Calculated properties

| formula | space group | case | functional | surface energy per unit area [J m-2] |
|---|---|---|---|---|
| InGaAl3Sb5 | R3m, No. 160 | (11-20) face, 4.4 Å thick layer | DFT-HSE06 | 0.44 |